First-principles data

compound & symmetry & system & method & remark & result \\
\hline
W2GeP & Cmm2 & - & DFT-r2SCAN & - & density of electronic states g(E) within roughly 0.4 eV on either side of the Fermi level 0.333 states/eV per atom \\
Sc$_4$ZnCd$_3$Sn$_4$ & Imm2 & - & DFT-r2SCAN & doubtful: it relaxed to a cell whose proportions differ from the given one's by over 8% & density of electronic states g(E) within roughly 0.4 eV on either side of the Fermi level 0.416 states/eV per atom; highest zone-center phonon frequency of the computed cell 222.8 cm⁻¹; energy relative to the composition-weighted average of ScZnSn and ScCdSn in their P63/mmc forms 3.126 meV atom⁻¹ \\
WTe3Se8 & R-3m & at 4 GPa & DFT (LDA) & - & density of electronic states g(E) within roughly 0.4 eV on either side of the Fermi level 0.395 states/eV per atom \\
Ca$_6$AgAuSn$_4$ & I4/mmm & - & DFT (LDA) & - & density of electronic states g(E) within roughly 0.4 eV on either side of the Fermi level 0.454 states/eV per atom \\
Sc$_3$PS$_2$ & C2/m & - & BEEF-vdW & - & density of electronic states g(E) within roughly 0.4 eV on either side of the Fermi level 0.487 states/eV per atom \\
NbSnS$_4$ & C2/m & - & vdW-DF & - & density of electronic states g(E) within roughly 0.4 eV on either side of the Fermi level 0.362 states/eV per atom \\
Ca4Cd4Si3Ge & I4mm & - & DFT-PBEsol & doubtful & density of electronic states g(E) within roughly 0.4 eV on either side of the Fermi level 0.264 states/eV per atom \\
Pd4Ge & P2/m & - & rev-vdW-DF2 & - & density of electronic states g(E) within roughly 0.4 eV on either side of the Fermi level 0.512 states/eV per atom \\
Ta$_2$MoN$_3$ & R32 & - & DFT-r2SCAN & - & density of electronic states g(E) within roughly 0.4 eV on either side of the Fermi level 0.357 states/eV per atom; highest zone-center phonon frequency of the computed cell 580.3 cm⁻¹; energy relative to the composition-weighted average of MoN and TaN in their P$\bar{6}$m2 forms -4.277 meV atom⁻¹ \\
CaPdGa$_2$Sn & Fmm2 & - & WC & - & density of electronic states g(E) within roughly 0.4 eV on either side of the Fermi level 0.335 states/eV per atom \\
HfPb$_2$ & P2$_1$/m & - & DFT-HSE06 & - & density of electronic states g(E) within roughly 0.4 eV on either side of the Fermi level 0.365 states/eV per atom \\
HfNiSi$_4$ & C2/m & - & AM05 & - & density of electronic states g(E) within roughly 0.4 eV on either side of the Fermi level 0.352 states/eV per atom \\